First-principles data

At the hybrid DFT (HSE06) level, the B-H pair (B_C–H_i) in diamond (C) (total magnetic moment 0 μB for q = 0 and 1 μB for q = -1) (remark: the pair isn't bound at some charges; the carrier changes its orbital on the way; one vibration describes it poorly; from an extrapolated curve; such barriers missed their lab check, and real ones can be far lower) shows a classical electron capture barrier at charge 0 from the configuration coordinate diagram of 1.92 eV and a Marcus barrier for electron capture in charge state 0 of 0.18 eV.

According to DFT (r2SCAN), interstitial N in α-Al2O3 [R-3c] (net spin 1 μB at charge 0 and 0 μB at charge -1, in a metastable form at charge -1) (remark: such barriers missed their lab check, and real ones can be far lower) has a classical electron capture barrier at charge 0 from the configuration coordinate diagram of 0.99 eV, a Marcus barrier for electron capture in charge state 0 of 0.95 eV, a ΔE_b for hole capture, q = -1 (classical, from potential energy curves along the configuration coordinate) of 0.57 eV and an E_b (Marcus), hole capture, q = -1 of 0.44 eV.

According to DD-r2SCAN, the Zn-vacancy pair (Zn_Ga–V_Ga) in wurtzite GaN [P6_3mc] (M_tot = 2 μ_B at q = 0, M_tot = 3 μ_B at q = -1, metastable state at q = 0) (remark: the same atoms are lower as another defect; may be a broken-symmetry spin state; the spin is unsure; the carrier changes its orbital on the way; from an extrapolated curve; such barriers missed their lab check, and real ones can be far lower) has a ΔE_b for hole capture, q = -1 (classical, from potential energy curves along the configuration coordinate) of 0.26 eV.

At the DFT (r2SCAN) level, an O antisite on the N site (O_N) in sinoite (Si2N2O) (M_tot = 0 μ_B at q = -1, M_tot = 1 μ_B at q = -2, metastable state at q = -1) (remark: one charge is never the lowest (negative U); such barriers missed their lab check, and real ones can be far lower) shows a classical electron capture barrier at charge -1 from the configuration coordinate diagram of 0.39 eV.

At the DD-r2SCAN level, the Si-F pair (Si_Ga–F_i) in ZnGaInO4 [P2/m] (ordered-cation model, N↑ − N↓ equivalent to 2 μB at q = +2 and 1 μB at q = +1) (remark: the same atoms are lower as another defect; the pair isn't bound at some charges; from an extrapolated curve; such barriers missed their lab check, and real ones can be far lower) shows a classical electron capture barrier at charge +2 from the configuration coordinate diagram of 0.58 eV.

At the DFT (r2SCAN) level, Cd at the Sn position (Cd_Sn) in cassiterite (SnO2) (total magnetic moment 1 μB for q = -1 and 0 μB for q = -2) (remark: such barriers missed their lab check, and real ones can be far lower) shows a classical electron capture barrier at charge -1 from the configuration coordinate diagram of 0.05 eV, a Marcus barrier for electron capture in charge state -1 of 0.08 eV and an E_b (Marcus), hole capture, q = -2 of 0.04 eV.

According to DD-r2SCAN, the Li-vacancy pair (Li_Ga–V_O) in beta-Ga2O3 [C2/m] (CN(O site) = 3 Ga at 1.91 Å on average, CN(Ga site) = 6 O at 2.00 Å on average, total moment 1 μ_B in the -1 charge state and 0 μ_B in the -2 charge state, using the metastable structure of the -2 charge state) (remark: one charge is never the lowest (negative U); one vibration describes it poorly; such barriers missed their lab check, and real ones can be far lower) has a classical electron capture barrier at charge -1 from the configuration coordinate diagram of 0.02 eV and a Marcus barrier for electron capture in charge state -1 of 0.05 eV.

At the HISS level, the H-O pair (H_i–O_i) in 4H-SiC (M_tot = 1 μ_B at q = 0, M_tot = 0 μ_B at q = -1, metastable state at q = -1) (remark: one charge is never the lowest (negative U); such barriers missed their lab check, and real ones can be far lower) shows a classical electron capture barrier at charge 0 from the configuration coordinate diagram of 0.11 eV and a Marcus barrier for electron capture in charge state 0 of 0.09 eV.